DFT results

an O vacancy in amorphous InGaZnO4 of low density (5.24 g/cm³), 168-atom sample no. 6 / HSE06 + transition-state theory with r2SCAN prefactors (remark: a learned potential made the glass; not checked against measurements; corrected for the glass's own relaxation) / log10 of the diffusion prefactor in cm²/s (charge +2, 100 to 400 °C) 0.4